DFT results

| compound | space group | case | theory | remark | a_iso(⁹¹Zr) [MHz] |
|---|---|---|---|---|---|
| monoclinic ZrO₂ | P2₁/c | Co incorporated on the Zr sublattice (CoZr), charge 0, spin 5/2, about C1 symmetry, nucleus: Zr with 7 O at 2.05 to 2.26 Å, 3.8 Å from the atom with the most spin | r2SCAN on HSE06 geometries | hardly checked against measurements for such a metal; the isotropic part is numerically unsure by about 3 MHz; the isotropic part lacks core polarization; in a test radical the isotropic part was over 25% off the all-electron value | -3.89 |
| ordered Hf₀.₅Zr₀.₅O₂ | Pc | Y incorporated on the Hf sublattice (YHf), polar orthorhombic phase, Hf and Zr in alternate (001) planes, charge +1, spin 1, about C1 symmetry, nucleus: Zr with 7 O at 2.06 to 2.24 Å, 4.21 Å from the atom with the most spin | r2SCAN on HSE06 geometries | a lower, rearranged state exists; the defect's images may have set the spin's place; the isotropic part is numerically unsure by about 3 MHz; the isotropic part lacks core polarization; in a test radical the isotropic part was over 25% off the all-electron value | 5.82 |